Computed values

gas-phase dissociative ionization e⁻ + HfF4(NMe3) → HfF4 + NMe3⁺ + 2 e⁻
functional: B2GP-PLYP-D3(BJ)//ωB97X-D3(BJ)
remark: not checked against measurements
thermochemical threshold energy at 0 K: 9.03 eV

ionizing electron–Mo(C2H4)(CO)5 collision producing Mo(CO)5 + C2H4⁺ + 2e in the gas phase
functional: PBE0-D3(BJ)//ωB97X-D3(BJ)
remark: not checked against measurements
thermochemical threshold energy at 0 K: 11.40 eV